DFT results

DFT-r2SCAN predicts that CuSbAs2 (space group I-42d, tetragonal) (+3% (001) biaxial strain, out-of-plane dimension fixed) has a density of states within about 0.2 eV of the Fermi energy of 0.118 states/eV per atom, an E_strain of 18.39 meV atom⁻¹ and an average in-plane normal stress (+ tensile, − compressive) of 3.863 GPa. DFT-PBEsol gives orthorhombic MoB (uniaxially strained by +1.6% along [010], zero transverse strain) (remark: doubtful: the k-mesh, or the interpolation on it, may be too coarse) a density of states within about 0.2 eV of the Fermi energy of 0.476 states/eV per atom and a mean Fermi velocity ⟨vF⟩ of 5.609 10⁵ m/s.